Simulation summary

| crystal | symmetry | functional | result |
|---|---|---|---|
| Sn2SiS2Se4 | P3m1 | rVV10 | shear modulus (Hill average) 17.95 GPa; Young's modulus (Hill average) 46.18 GPa; elastic constant C11 101.2 GPa; elastic constant C12 37.95 GPa; elastic constant C13 17.10 GPa |
| BaLa2Au | P4mm | PET-MAD-S 1.6 (machine-learned potential) | shear modulus (Hill average) 13.26 GPa; Young's modulus (Hill average) 34.40 GPa; elastic constant C11 54.68 GPa; elastic constant C12 15.44 GPa; elastic constant C13 20.19 GPa; elastic constant C33 36.26 GPa |
| Nb5Mo | P4/mmm | PET-OMat-S (machine-learned potential) | shear modulus (Hill average) 15.86 GPa; Young's modulus (Hill average) 46.22 GPa; elastic constant C11 256.0 GPa; elastic constant C12 147.5 GPa; elastic constant C13 144.1 GPa; elastic constant C33 246.7 GPa |
| TaNbCN | Pmm2 | PET-OMat-S (machine-learned potential) | shear modulus (Hill average) 185.8 GPa; Young's modulus (Hill average) 462.0 GPa; Poisson's ratio (Hill average) 0.243; longitudinal speed of sound in a polycrystal 7.062 km/s; transverse speed of sound in a polycrystal 4.113 km/s; elastic Debye temperature 604.7 K |